Computed values

[Boltzmann equation in r2SCAN+rVV10, with Cd's mass set to 24.3] ordered Cd₀.₅Zn₀.₅Te (I-42d), temperature: 300, mass of: Cd, mass: 24.3: share of the lattice thermal conductivity that is tunnelling between modes at 300 K by the Boltzmann equation in r2SCAN, with one element's mass changed = 1.61 %, share of the heat-carrying phonons' scattering that is by four-phonon collisions at 300 K by the Boltzmann equation in r2SCAN, with one element's mass changed = 26.4 %, free path beyond which half of the heat is carried at 300 K by the Boltzmann equation in r2SCAN, with one element's mass changed = 336.7 nm, lattice thermal conductivity along a at 300 K by the Boltzmann equation in r2SCAN, with one element's mass changed = 10.23 W/(m K), lattice thermal conductivity along b at 300 K by the Boltzmann equation in r2SCAN, with one element's mass changed = 10.23 W/(m K), lattice thermal conductivity along c at 300 K by the Boltzmann equation in r2SCAN, with one element's mass changed = 10.25 W/(m K)
[Boltzmann equation in r2SCAN, with Ge's mass set to 118.7] MgGeP2 (I-42d), temperature: 300, grain: 20, mass of: Ge, mass: 118.7: share of the lattice thermal conductivity that is tunnelling between modes at 300 K by the Boltzmann equation in r2SCAN, with one element's mass changed = 1.00 %, share of the heat-carrying phonons' scattering that is by four-phonon collisions at 300 K by the Boltzmann equation in r2SCAN, with one element's mass changed = 6.0 %, free path beyond which half of the heat is carried at 300 K by the Boltzmann equation in r2SCAN, with one element's mass changed = 220.0 nm, lattice thermal conductivity along a at 300 K by the Boltzmann equation in r2SCAN, with one element's mass changed = 18.83 W/(m K), lattice thermal conductivity along b at 300 K by the Boltzmann equation in r2SCAN, with one element's mass changed = 18.83 W/(m K), lattice thermal conductivity along c at 300 K by the Boltzmann equation in r2SCAN, with one element's mass changed = 22.16 W/(m K)
[Boltzmann equation in r2SCAN, with Cu's mass set to 27] CuAlTe2 (I-42d), temperature: 300, mass of: Cu, mass: 27.0: share of the lattice thermal conductivity that is tunnelling between modes at 300 K by the Boltzmann equation in r2SCAN, with one element's mass changed = 0.62 %, share of the heat-carrying phonons' scattering that is by four-phonon collisions at 300 K by the Boltzmann equation in r2SCAN, with one element's mass changed = 21.3 %, free path beyond which half of the heat is carried at 300 K by the Boltzmann equation in r2SCAN, with one element's mass changed = 431.8 nm, lattice thermal conductivity along a at 300 K by the Boltzmann equation in r2SCAN, with one element's mass changed = 26.15 W/(m K), lattice thermal conductivity along b at 300 K by the Boltzmann equation in r2SCAN, with one element's mass changed = 26.15 W/(m K), lattice thermal conductivity along c at 300 K by the Boltzmann equation in r2SCAN, with one element's mass changed = 25.00 W/(m K)
[Boltzmann equation in r2SCAN+rVV10, with S's mass set to 127.6] monoclinic Cu₂SiS₃ (Cc), temperature: 300, mass of: S, mass: 127.6: share of the lattice thermal conductivity that is tunnelling between modes at 300 K by the Boltzmann equation in r2SCAN, with one element's mass changed = 2.93 %, share of the heat-carrying phonons' scattering that is by four-phonon collisions at 300 K by the Boltzmann equation in r2SCAN, with one element's mass changed = 12.3 %, free path beyond which half of the heat is carried at 300 K by the Boltzmann equation in r2SCAN, with one element's mass changed = 128.4 nm, lattice thermal conductivity along a at 300 K by the Boltzmann equation in r2SCAN, with one element's mass changed = 5.08 W/(m K), lattice thermal conductivity along b at 300 K by the Boltzmann equation in r2SCAN, with one element's mass changed = 4.55 W/(m K), lattice thermal conductivity along c at 300 K by the Boltzmann equation in r2SCAN, with one element's mass changed = 5.29 W/(m K)
[Boltzmann equation in r2SCAN, with Cu's mass set to 27] Cu₂AlBS₄ (I-4), temperature: 300, mass of: Cu, mass: 27.0: share of the lattice thermal conductivity that is tunnelling between modes at 300 K by the Boltzmann equation in r2SCAN, with one element's mass changed = 1.87 %, share of the heat-carrying phonons' scattering that is by four-phonon collisions at 300 K by the Boltzmann equation in r2SCAN, with one element's mass changed = 7.0 %, free path beyond which half of the heat is carried at 300 K by the Boltzmann equation in r2SCAN, with one element's mass changed = 121.2 nm, lattice thermal conductivity along a at 300 K by the Boltzmann equation in r2SCAN, with one element's mass changed = 9.95 W/(m K), lattice thermal conductivity along b at 300 K by the Boltzmann equation in r2SCAN, with one element's mass changed = 9.95 W/(m K), lattice thermal conductivity along c at 300 K by the Boltzmann equation in r2SCAN, with one element's mass changed = 11.40 W/(m K)
[Boltzmann equation in r2SCAN, with Sr's mass set to 137.3] scheelite-type SrMoO4 (I41/a), temperature: 300, mass of: Sr, mass: 137.3: share of the lattice thermal conductivity that is tunnelling between modes at 300 K by the Boltzmann equation in r2SCAN, with one element's mass changed = 7.27 %, share of the heat-carrying phonons' scattering that is by four-phonon collisions at 300 K by the Boltzmann equation in r2SCAN, with one element's mass changed = 7.5 %, free path beyond which half of the heat is carried at 300 K by the Boltzmann equation in r2SCAN, with one element's mass changed = 17.4 nm, lattice thermal conductivity along a at 300 K by the Boltzmann equation in r2SCAN, with one element's mass changed = 3.75 W/(m K), lattice thermal conductivity along b at 300 K by the Boltzmann equation in r2SCAN, with one element's mass changed = 3.75 W/(m K), lattice thermal conductivity along c at 300 K by the Boltzmann equation in r2SCAN, with one element's mass changed = 3.28 W/(m K)
[Boltzmann equation in r2SCAN, with Li's mass set to 63.5] LiAgGa₂S₄ (I-4), temperature: 300, mass of: Li, mass: 63.5: share of the lattice thermal conductivity that is tunnelling between modes at 300 K by the Boltzmann equation in r2SCAN, with one element's mass changed = 3.40 %, share of the heat-carrying phonons' scattering that is by four-phonon collisions at 300 K by the Boltzmann equation in r2SCAN, with one element's mass changed = 19.9 %, free path beyond which half of the heat is carried at 300 K by the Boltzmann equation in r2SCAN, with one element's mass changed = 86.4 nm, lattice thermal conductivity along a at 300 K by the Boltzmann equation in r2SCAN, with one element's mass changed = 3.10 W/(m K), lattice thermal conductivity along b at 300 K by the Boltzmann equation in r2SCAN, with one element's mass changed = 3.10 W/(m K), lattice thermal conductivity along c at 300 K by the Boltzmann equation in r2SCAN, with one element's mass changed = 2.82 W/(m K)
[Boltzmann equation in r2SCAN, with Bi's mass set to 118.7] antiperovskite Ca₃BiN (Pm-3m), temperature: 300, grain: 50, mass of: Bi, mass: 118.7: share of the lattice thermal conductivity that is tunnelling between modes at 300 K by the Boltzmann equation in r2SCAN, with one element's mass changed = 4.75 %, share of the heat-carrying phonons' scattering that is by four-phonon collisions at 300 K by the Boltzmann equation in r2SCAN, with one element's mass changed = 11.0 %, free path beyond which half of the heat is carried at 300 K by the Boltzmann equation in r2SCAN, with one element's mass changed = 15.2 nm, lattice thermal conductivity along a at 300 K by the Boltzmann equation in r2SCAN, with one element's mass changed = 6.87 W/(m K), lattice thermal conductivity along b at 300 K by the Boltzmann equation in r2SCAN, with one element's mass changed = 6.87 W/(m K), lattice thermal conductivity along c at 300 K by the Boltzmann equation in r2SCAN, with one element's mass changed = 6.87 W/(m K)
[Boltzmann equation in r2SCAN+rVV10, with Ta's mass set to 50.9] sulvanite-type copper tantalum selenide, temperature: 300, mass of: Ta, mass: 50.9: share of the lattice thermal conductivity that is tunnelling between modes at 300 K by the Boltzmann equation in r2SCAN, with one element's mass changed = 1.53 %, share of the heat-carrying phonons' scattering that is by four-phonon collisions at 300 K by the Boltzmann equation in r2SCAN, with one element's mass changed = 11.9 %, free path beyond which half of the heat is carried at 300 K by the Boltzmann equation in r2SCAN, with one element's mass changed = 78.0 nm, lattice thermal conductivity along a at 300 K by the Boltzmann equation in r2SCAN, with one element's mass changed = 5.76 W/(m K), lattice thermal conductivity along b at 300 K by the Boltzmann equation in r2SCAN, with one element's mass changed = 5.76 W/(m K), lattice thermal conductivity along c at 300 K by the Boltzmann equation in r2SCAN, with one element's mass changed = 5.76 W/(m K)
[Boltzmann equation in r2SCAN, with Mg's mass set to 65.4] Mg2TeSe (R3m), temperature: 300, mass of: Mg, mass: 65.4: share of the lattice thermal conductivity that is tunnelling between modes at 300 K by the Boltzmann equation in r2SCAN, with one element's mass changed = 0.59 %, share of the heat-carrying phonons' scattering that is by four-phonon collisions at 300 K by the Boltzmann equation in r2SCAN, with one element's mass changed = 13.7 %, free path beyond which half of the heat is carried at 300 K by the Boltzmann equation in r2SCAN, with one element's mass changed = 76.7 nm, lattice thermal conductivity along a at 300 K by the Boltzmann equation in r2SCAN, with one element's mass changed = 9.98 W/(m K), lattice thermal conductivity along b at 300 K by the Boltzmann equation in r2SCAN, with one element's mass changed = 9.98 W/(m K), lattice thermal conductivity along c at 300 K by the Boltzmann equation in r2SCAN, with one element's mass changed = 8.44 W/(m K)
[Boltzmann equation in r2SCAN, with S's mass set to 19] ZnGaPS (R3m), temperature: 300, mass of: S, mass: 19.0: share of the lattice thermal conductivity that is tunnelling between modes at 300 K by the Boltzmann equation in r2SCAN, with one element's mass changed = 0.00 %, share of the heat-carrying phonons' scattering that is by four-phonon collisions at 300 K by the Boltzmann equation in r2SCAN, with one element's mass changed = 10.0 %, free path beyond which half of the heat is carried at 300 K by the Boltzmann equation in r2SCAN, with one element's mass changed = 295.3 nm, lattice thermal conductivity along a at 300 K by the Boltzmann equation in r2SCAN, with one element's mass changed = 34.10 W/(m K), lattice thermal conductivity along b at 300 K by the Boltzmann equation in r2SCAN, with one element's mass changed = 34.10 W/(m K), lattice thermal conductivity along c at 300 K by the Boltzmann equation in r2SCAN, with one element's mass changed = 32.41 W/(m K)
[Boltzmann equation in r2SCAN+rVV10, with Mg's mass set to 112.4] chalcopyrite magnesium germanium diarsenide, temperature: 300, mass of: Mg, mass: 112.4: share of the lattice thermal conductivity that is tunnelling between modes at 300 K by the Boltzmann equation in r2SCAN, with one element's mass changed = 1.04 %, share of the heat-carrying phonons' scattering that is by four-phonon collisions at 300 K by the Boltzmann equation in r2SCAN, with one element's mass changed = 9.9 %, free path beyond which half of the heat is carried at 300 K by the Boltzmann equation in r2SCAN, with one element's mass changed = 203.3 nm, lattice thermal conductivity along a at 300 K by the Boltzmann equation in r2SCAN, with one element's mass changed = 9.85 W/(m K), lattice thermal conductivity along b at 300 K by the Boltzmann equation in r2SCAN, with one element's mass changed = 9.85 W/(m K), lattice thermal conductivity along c at 300 K by the Boltzmann equation in r2SCAN, with one element's mass changed = 10.10 W/(m K)